We ran r2SCAN+rVV10 on AcSbTe (P4/nmm, tetragonal) and found that its field gradient Vzz at Sb is -51.93 10²¹ V/m², its asymmetry η of the gradient at Sb is 0.00 and its frequency of ¹²¹Sb's highest NQR line is 204.6 MHz.

When LaSbTe (P4/nmm, tetragonal) is calculated with r2SCAN+rVV10, the field gradient Vzz at Sb is -47.01 10²¹ V/m², the asymmetry η of the gradient at Sb is 0.00 and the frequency of ¹²¹Sb's highest NQR line is 185.2 MHz.